Simulation summary

r²SCAN+rVV10 run on perovskite (SrTiO₃)_4 containing 1 Ti-site Al and 1 O-site F, minimum-energy configuration among those examined, symmetry P4, at zero applied stress (remark: not checked against measurements) finished: mean distance between strontium and its coordinating neighbours = 2.725 Å, shortest Sr bond length = 2.631 Å, effective coordination number of Sr = 11.6, greatest distance of any Sr atom from its ideal site = 0.13 Å, mean distance between titanium and its coordinating neighbours = 1.940 Å, shortest Ti bond length = 1.812 Å
HSE06 on r²SCAN geometries run on Ge [Fd3̄m, no. 227], substitutional Sb on the Ge site at the 30° Shockley partial dislocation, Burgers vector 1/6⟨112⟩, line along ⟨110⟩, glide plane (111), core structure: glide set, with its core atoms paired along the line, one defect per 16.1 Å of line (remark: the same calculation in r2SCAN missed its lab check in Si; an electronic state is unsure) finished: defect–dislocation interaction energy at defect charge q = +1, with attraction counted as positive = 0.17 eV
r2SCAN run on a-InGaZnO (In:Ga:Zn = 1:2:1), O atom (bonded to 2 In and 2 Ga; 3.66 Å from the defect) at an O vacancy holding one H (charge +1; as H on metal; the missing O was bonded to 1 In, 2 Ga and 1 Zn; nearest metals Ga at 1.8 Å, In at 2.0 Å, Ga at 2.5 Å, Zn at 2.6 Å and Ga at 3.7 Å) (remark: not checked against measurements; a learned potential made the glass; without the cell's charged background, about 0.2 eV higher per unit of positive charge; with the core hole its sign may differ) finished: ΔE_B(O 1s, initial state) with respect to the pristine-film O average = -0.01 eV, O 1s binding energy shift without final-state effects, relative to the same atom in the absence of the defect = 0.04 eV
HSE06 on r²SCAN+rVV10 geometries run on monoclinic P21/c phase of Hf₀.₅Zr₀.₅O₂ with 6.25 cat.% Y, a compensating O-vacancy site fraction of 1.56% and an uncompensated one of 1.56%, no applied stress, one SQS realization with cell contents Hf₁₅Zr₁₅Y₂O₆₂ (remark: not checked against measurements; a structure wasn't relaxed in its final electronic state) finished: theoretical band gap (counting any defect levels) = 1.65 eV
HSE06 ΔSCF on r²SCAN+rVV10 geometries run on clean AlN(101̄0), surface Al atom (bonded to 3 N, and to O of the adsorbate; level with the adsorbate-free surface's top heavy atom; Al-N 1.84 to 1.89 Å, Al-adsorbate O 1.83 Å) beside reacted acetic acid (split into C2H3O2 (on Al) and H (on N)), adsorbate coverage of 1.08 per nm² (remark: its lab check passed, but had no case like this; its calibration, in a metal, may not carry over; other products may be lower) finished: E_B(Al 2p3/2) (adsorbate-free surface E_vac = 0, calibrated to one experimental line) = 78.51 eV
PBEsol on r²SCAN geometries run on GaN [P6₃mc, no. 186], arsenic at a substitutional gallium site at the extrinsic stacking fault on the (0001) plane, net charge 0 e (remark: not checked against measurements; a lower structure may be missing) finished: segregation energy at the site closest to the fault plane (negative = bound) = 0.010 eV, minimum segregation energy among sites near the fault, negative if attractive = -0.062 eV
r²SCAN+rVV10 run on Pt(111) with 0.9 O per nm² on its terrace, etch step *PtO + *O → PtO2(g) (the Pt is an adatom, and takes O from the terrace), 1.07 nm² cell (remark: not checked against measurements; a structure isn't fully relaxed; its electronic state is in doubt) finished: E_rxn to the adsorbed product (lowest-energy configuration found) = -0.48 eV, energy cost of releasing the gaseous product from its lowest adsorbed form found = 3.48 eV
HSE06 on r²SCAN+rVV10 geometries run on TiO₂ in the anatase structure, (001)-oriented film under -0.5% biaxial strain, space group I41/amd (remark: not checked against measurements) finished: theoretical band gap = 3.74 eV
optB88-vdW//rev-vdW-DF2 run on *MoBr₂ → *MoBr + *Br over Mo(321) (remark: the same calculation in rev-vdW-DF2 missed its lab check) finished: forward barrier E_a,fwd, referenced to the adsorbed reactant = 0.09 eV
LDA run on (Be, Ti)-codoped w-AlN with Be on 12.5% and Ti on 12.5% of cation sites, no applied stress, one SQS realization with cell contents Al₃₆Be₆Ti₆N₄₈ (remark: the same calculation in r2SCAN+rVV10 missed its lab check) finished: ordinary component of the high-frequency dielectric tensor, E ⊥ c = 5.22, high-frequency dielectric constant parallel to the c axis = 5.65
HSE06 + transition-state theory with a kT/h prefactor run on an As dangling bond (backed by one As, one Ga and one In) near the interface of Al2O3 on As-terminated In0.5Ga0.5As(001), 1.4 Å into the In0.5Ga0.5As from interface 2, the lower As-terminated (001) face of In0.5Ga0.5As against Al2O3, total charge +1, reaction: As-H + H in a bond of the channel → bare As + H2 (remark: one path at one site in one model; the bonds that change differ from those named; an end point may not be fully relaxed; more than one step, with one saddle converged; the reactants have a lower arrangement; not checked against measurements) finished: log10(k_f/s⁻¹) with zero-point energy correction at 125 °C = -8.2, log10(k_f/s⁻¹) with zero-point energy correction at 400 °C = 0.6
ωB97M-V/C-PCM//B3LYP-D4 run on aqueous-phase cleavage of the SiF₂-Si backbond by HF on an edge of the H-capped Si10 cage model of Si(100), 3 additional explicit water molecules, 1 M etchant, associative mechanism (remark: this method missed its lab check; in ωB97M-V/SMD it lies below a neighboring minimum, so is no barrier from that side) finished: Gibbs free energy of the first transition state (Si-F bond formation and H transfer) relative to the separated reactants at 25 °C = 39.2 kJ mol⁻¹